[TASK] C_Si defect near the polar-face SiO2/4H-SiC interface, depth 5.2 Å in a-SiO2 from interface 2 with the C face (000-1) of 4H-SiC, site with 4 O neighbours (remark: one site in one model; shallow levels aren't counted): stable charge across the gap of 4H-SiC = 0.00 e